According to rev-vdW-DF2//r²SCAN+rVV10, the reaction N-SiH2Cl* + H → N-SiH2* + HCl (ligand's removal by a hydrogen atom; following N-H* + SiH2Cl2 → N-SiH2Cl* + HCl; the grafted Si is bonded to one NH of the surface) on β-Si3N4 (0001) surface with NH2 and NH densities of 6.0 and 6.0 nm⁻², respectively (lateral cell area of 1.50 nm²) (remark: not checked against measurements) has a precursor-state adsorption energy before reaction (negative = bound) of -0.19 eV, a reaction energy with both reactants and products at infinite separation of 0.21 eV, a reaction energy from separated reactants to adsorbed products, before desorption of 0.08 eV and an E_des of the gaseous product of 0.13 eV.